Simulation summary

At the DD-PBE0 on r2SCAN geometries level, an extra Ru atom in phosphosilicate glass with one P to eight Si (cell average, taking the minimum-energy configuration from each cell) (remark: not checked against measurements; the glass is a bond-switching model; this method may prefer other sites) shows a (0/−) CTL above the VBM of 7.39 eV. According to r2SCAN+rVV10+SOC, substitutional defect Ge_S in an unsupported 2H-WS2 sheet one monolayer thick (remark: such values missed their lab check) has a (−/2−) CTL above the VBM of 1.93 eV, a (−/2−) CTL below the CBM of -0.22 eV and a (-1/-2) transition level referenced to vacuum of -3.79 eV. At the r2SCAN+rVV10+SOC level, substitutional Bi on the B site (Bi_B) in freestanding monolayer h-BN (remark: such values missed their lab check) shows a (0/−) CTL above the VBM of 4.56 eV and a (0/-1) transition level referenced to vacuum of -1.48 eV. At the HSE06 level, arsenic on the magnesium site (AsMg) in rutile magnesium difluoride (remark: the host's gap may be too narrow) shows a (+/0) CTL above the VBM of 6.15 eV, a (+/0) CTL below the CBM of 3.31 eV, a (0/−) CTL above the VBM of 7.49 eV, a (0/−) CTL below the CBM of 1.98 eV, a (−/2−) CTL above the VBM of 8.20 eV and a (−/2−) CTL below the CBM of 1.26 eV. According to HSE06, an interstitial oxygen atom neighboring an interstitial hydrogen atom (O_i–H_i) in beta-trisilicon tetranitride (net magnetization 1 μB (q = -2), 0 μB (q = -3), metastable geometry for q = -3) (remark: one charge is never the lowest (negative U); the pair isn't bound at some charges) has a (2−/3−) CTL above the VBM of 5.64 eV and a (2−/3−) CTL below the CBM of 0.12 eV. According to r2SCAN, Hg on Hf's site in monoclinic HfO2 (space group P21/c) (in its lowest form at each charge) (remark: not checked against measurements) has a (0/−) CTL above the VBM of 0.19 eV, a pressure dependence of the (0/-1) level above EV, d(ET − EV)/dP of -8 meV/GPa and a pressure coefficient of the (0/-1) transition level relative to the conduction band, as depth below the CBM of 13 meV/GPa. According to r2SCAN with HSE06 band edges, boron on the germanium site (BGe) in argutite (germanium(IV) oxide) (remark: the host's gap may be too narrow; the carriers probably lie mostly on the host's atoms; this method missed its lab check) has a (3+/2+) CTL above the VBM of 0.35 eV and a (3+/2+) CTL below the CBM of 3.40 eV. At the HSE06 level, interstitial O in amorphous InGaZnO4 of low density (5.24 g/cm³) (mean over sites) (remark: a learned potential made the glass; not checked against measurements, and a related check on crystals missed) shows a (0/2−) CTL above the VBM of 1.46 eV. At the HSE06 level, Sn_P in free-standing monolayer phosphorene (remark: depends on the cell's size; such values missed their lab check) shows a (0/−) CTL above the VBM of 0.74 eV, a (0/−) CTL below the CBM of 0.86 eV and a (0/-1) transition level referenced to vacuum of -4.72 eV. At the r2SCAN with HSE06 band edges level, C on O's site in ZrO2 (space group Pca21) (on the 4a site with 3 Zr + 1 O neighbours at a mean 2.23 Å) (remark: the host's gap may be too narrow) shows a (4+/3+) CTL above the VBM of 2.28 eV, a (4+/3+) CTL below the CBM of 3.22 eV, a (+/−) CTL above the VBM of 2.96 eV, a (+/−) CTL below the CBM of 2.54 eV, a (−/2−) CTL above the VBM of 3.26 eV and a (−/2−) CTL below the CBM of 2.24 eV. At the r2SCAN+rVV10 with HSE06 band edges level, a substitutional fluorine impurity (FTe) in t-tellurium (remark: an unsure finite-size correction; spin-orbit coupling matters here, and is left out; a charge may not be stable; this method missed its lab check) shows a (+/0) CTL above the VBM of 0.19 eV, a (+/0) CTL below the CBM of 0.43 eV, a (0/−) CTL above the VBM of 0.26 eV and a (0/−) CTL below the CBM of 0.35 eV. At the dielectric-dependent range-separated hybrid r2SCAN level, free-standing GaSe monolayer with In at the Ga site (remark: the defect holds the carrier little better than the perfect sheet does; a charge is only barely stable; such values missed their lab check) shows a (0/−) CTL above the VBM of 3.70 eV, a (0/−) CTL below the CBM of 0.04 eV and a (0/-1) transition level referenced to vacuum of -3.09 eV. According to r2SCAN+rVV10+SOC, a single C atom adsorbed on a suspended 2H-MoSe2 monolayer (remark: the same atoms are lower as another defect; such values missed their lab check) has a (2+/+) CTL above the VBM of -0.37 eV, a (2+/+) CTL below the CBM of 1.83 eV, a (+2/+1) transition level referenced to vacuum of -5.85 eV, a (+/0) CTL above the VBM of 0.41 eV, a (+/0) CTL below the CBM of 1.05 eV and a (+1/0) transition level referenced to vacuum of -5.07 eV. At the HSE06 (relaxed in HSE06) level, N_O in amorphous In-Ga oxide (In:Ga = 1:2) (O site, original bond lengths Ga–O 1.85 Å, In–O 2.12 Å, In–O 2.19 Å, Ga–O 2.21 Å) (remark: a learned potential made the glass; not checked against measurements, and a related check on crystals missed; one site in one model) shows a (+/−) CTL above the VBM of 1.48 eV. At the DD-RSH-CAM level, arsenic on the oxygen site (AsO) in corundum-type gallium sesquioxide (remark: the host's gap may be too wide; this method missed its lab check) shows a (5+/4+) CTL above the VBM of 3.17 eV, a (5+/4+) CTL below the CBM of 2.73 eV, a (4+/3+) CTL above the VBM of 3.49 eV, a (4+/3+) CTL below the CBM of 2.41 eV, a (3+/+) CTL above the VBM of 3.84 eV and a (3+/+) CTL below the CBM of 2.07 eV. According to r2SCAN+rVV10+SOC, substitutional defect Ti_W in an unsupported 2H-WSe2 sheet one monolayer thick (remark: such values missed their lab check) has a (0/−) CTL above the VBM of 0.46 eV, a (0/−) CTL below the CBM of 0.95 eV, a (0/-1) transition level referenced to vacuum of -4.62 eV, a (−/2−) CTL above the VBM of 1.28 eV, a (−/2−) CTL below the CBM of 0.13 eV and a (-1/-2) transition level referenced to vacuum of -3.81 eV.